orthorhombic NbRbS3 (Amm2, no. 38), on the lattice of KNbS3 | DFT-HSE06 | theoretical minimum vertical band gap: 1.560 eV
monoclinic Tl2Na3Br5 (C2/m, no. 12) | DFT-r2SCAN | reciprocal of the direction-averaged inverse hole effective mass: 1.002 m0
orthorhombic BiAuRbCs (Ama2, no. 40) | CAM-B3LYP | theoretical energy band gap: 3.55 eV
trigonal Sc2O2Se (P-3m1, no. 164) | MACE-MPA-0 (machine-learned potential) | lowest ω_opt(Γ) (< 0 if imaginary): 148.0 1/cm
tetragonal PbHf2 (I4/mmm, no. 139) | DFT-PBEsol (remark: without LO-TO splitting) | top zone-centre optical mode: 144 1/cm
LaZrSbO6 (P312) | r2SCAN+D3(BJ)-ATM (remark: doubtful) | reciprocal of the direction-averaged inverse hole effective mass: 2.109 m0
Sr2Cu3O5 (Cmmm) | DFT-r2SCAN | density of states within about 0.4 eV of the Fermi energy: 0.257 states/eV per atom
MgHg2ZnTe4 (P-4m2) | DFT-HSE06 | formation enthalpy: -0.54 eV per atom